Formula & Symmetry & System & Functional & D(E) averaged from about 0.4 eV below to about 0.4 eV above EF [states/eV per atom] \\
\hline
ZrTiTe4 (zirconium titanium telluride) & P2/m & S_Te center (next to 1 Ti and 2 Zr), 1 in 16 & LDA & 0.436 \\